## oxygen vacancy point defect in non-crystalline Ga₂O₃
r2SCAN + transition-state theory results
remark: a learned potential made the glass; not checked against measurements
σEa of the defect diffusion coefficient over samples, charge +2, 100 to 400 °C: 0.25 eV

## missing oxygen atom in amorphous In-Ga-Zn oxide with In, Ga and Zn in the atomic ratio 1:1:2
r2SCAN + transition-state theory results
remark: a learned potential made the glass; not checked against measurements
σEa of the defect diffusion coefficient over samples, charge +2, 100 to 400 °C: 0.14 eV

## interstitial H in amorphous In-Ga-Zn oxide (In:Ga:Zn = 2:1:2)
DD-PBE0 + transition-state theory with r2SCAN prefactors results
remark: a learned potential made the glass; the activation energy is too high, to judge by measurements
σEa of the defect diffusion coefficient over samples, charge +1, 100 to 400 °C: 0.20 eV

## H_i in a-In-Ga-Zn-O (In:Ga:Zn = 5:1:3)
DD-PBE0 + transition-state theory with r2SCAN prefactors results
remark: a learned potential made the glass; the activation energy is too high, to judge by measurements
σEa of the defect diffusion coefficient over samples, charge +1, 100 to 400 °C: 0.22 eV

## interstitial hydrogen in amorphous In₂O₃
HSE06 (relaxed in HSE06) + transition-state theory with r2SCAN prefactors results
remark: a learned potential made the glass; the activation energy is too high, to judge by measurements
σEa of the defect diffusion coefficient over samples, charge +1, 100 to 400 °C: 0.09 eV

## V_O defect in amorphous In-Zn oxide, In/Zn = 2/1
HSE06 (relaxed in HSE06) + transition-state theory with r2SCAN prefactors results
remark: a learned potential made the glass; not checked against measurements
σEa of the defect diffusion coefficient over samples, charge +2, 100 to 400 °C: 0.25 eV

## H interstitial in low-density amorphous InGaZnO₄ (5.53 g/cm³)
r2SCAN + transition-state theory results
remark: a learned potential made the glass; the activation energy is too high, to judge by measurements
σEa of the defect diffusion coefficient over samples, charge +1, 100 to 400 °C: 0.10 eV

## V_O defect in amorphous In-Zn oxide, In/Zn = 1/1
HISS + transition-state theory with r2SCAN prefactors results
remark: a learned potential made the glass; not checked against measurements
σEa of the defect diffusion coefficient over samples, charge +2, 100 to 400 °C: 0.17 eV

## missing oxygen atom in amorphous In-Ga-Zn oxide with In, Ga and Zn in the atomic ratio 10:1:1
r2SCAN + transition-state theory results
remark: a learned potential made the glass; not checked against measurements
σEa of the defect diffusion coefficient over samples, charge +2, 100 to 400 °C: 0.05 eV

## missing oxygen atom in amorphous In-Ga-Zn oxide with In, Ga and Zn in the atomic ratio 2:1:1
r2SCAN + transition-state theory results
remark: a learned potential made the glass; not checked against measurements
σEa of the defect diffusion coefficient over samples, charge +2, 100 to 400 °C: 0.19 eV

## missing oxygen atom in amorphous In-Ga-Zn oxide with In, Ga and Zn in the atomic ratio 3:1:1
HSE06 + transition-state theory with r2SCAN prefactors results
remark: a learned potential made the glass; not checked against measurements
σEa of the defect diffusion coefficient over samples, charge +2, 100 to 400 °C: 0.36 eV

## interstitial H in amorphous In-Ga-Zn oxide (In:Ga:Zn = 1:1:4)
HSE06 + transition-state theory with r2SCAN prefactors results
remark: a learned potential made the glass; the activation energy is too high, to judge by measurements
σEa of the defect diffusion coefficient over samples, charge +1, 100 to 400 °C: 0.13 eV